Simulation summary

According to r2SCAN+SOC, Cu4Ge2SeSTe4 [Cm] (remark: doubtful: it includes the strain energy of another functional's geometry) has an alloy formation enthalpy from the Imm2 parent compounds Cu₂GeSeTe₂ and Cu₂GeSTe₂ of 1.254 meV atom⁻¹.